At the PET-OMat-S (machine-learned potential) level, Ta4WN5 (space group P-6m2) (+2% uniaxial strain along [0001]) shows a volume of 11 Å³/atom.